{"formula": "MoOCl₄(g) + 4/3 NH₃(g) = Mo(s) + 2/3 N₂(g) + 1/2 O₂(g) + 4 HCl(g)", "xc": "r²SCAN+rVV10//rev-vdW-DF2", "remark": "this method missed its lab check, putting depositions too far uphill", "electronic reaction energy ΔEr [eV]": 4.50, "reaction free energy ΔG(T = 200 °C, pi = 1 bar for each gas) [eV]": 2.28, "reaction free energy ΔG(T = 300 °C, pi = 1 bar for each gas) [eV]": 1.91, "reaction free energy ΔG(T = 400 °C, pi = 1 bar for each gas) [eV]": 1.53}
{"formula": "the reaction Ru(EtCp)(dmpd)(g) + 7 N2H4(g) → Ru(s) + 14 HCN(g) + 17 H2(g)", "case": "dmpd: 2,4-dimethylpentadienyl", "xc": "rev-vdW-DF2", "remark": "this method missed its lab check, putting depositions too far uphill", "electronic reaction energy ΔEr [eV]": 17.54, "reaction free energy ΔG(T = 200 °C, pi = 1 bar for each gas) [eV]": -2.52, "reaction free energy ΔG(T = 300 °C, pi = 1 bar for each gas) [eV]": -5.73, "reaction free energy ΔG(T = 400 °C, pi = 1 bar for each gas) [eV]": -9.00}
{"formula": "reaction Ir(C2H4)2Cp(g) + 5/2 CH3CH(CH3)OH(g) → Ir(s) + 5/2 CH3C(CH3)O(g) + 9/2 C2H4(g)", "xc": "r²SCAN+rVV10//rev-vdW-DF2", "remark": "this method missed its lab check, putting depositions too far uphill", "electronic reaction energy ΔEr [eV]": 1.98, "reaction free energy ΔG(T = 200 °C, pi = 1 bar for each gas) [eV]": -1.34, "reaction free energy ΔG(T = 300 °C, pi = 1 bar for each gas) [eV]": -1.96, "reaction free energy ΔG(T = 400 °C, pi = 1 bar for each gas) [eV]": -2.57}
{"formula": "reaction Rh(EtCp)(chd)(g) + 9/4 CH3OH(g) → Rh(s) + 13/2 C2H4(g) + 9/4 CO(g)", "case": "chd: 1,3-cyclohexadiene", "xc": "rev-vdW-DF2", "remark": "this method missed its lab check, putting depositions too far uphill", "electronic reaction energy ΔEr [eV]": 5.14, "reaction free energy ΔG(T = 200 °C, pi = 1 bar for each gas) [eV]": 0.19, "reaction free energy ΔG(T = 300 °C, pi = 1 bar for each gas) [eV]": -0.72, "reaction free energy ΔG(T = 400 °C, pi = 1 bar for each gas) [eV]": -1.62}
{"formula": "the reaction WCl6(g) + 5 SiH2Cl2(g) → WSi2(s) + 3 SiCl2(g) + 10 HCl(g)", "xc": "rev-vdW-DF2", "remark": "this method missed its lab check, putting depositions too far uphill", "electronic reaction energy ΔEr [eV]": 7.27, "reaction free energy ΔG(T = 200 °C, pi = 1 bar for each gas) [eV]": 2.36, "reaction free energy ΔG(T = 300 °C, pi = 1 bar for each gas) [eV]": 1.40, "reaction free energy ΔG(T = 400 °C, pi = 1 bar for each gas) [eV]": 0.45}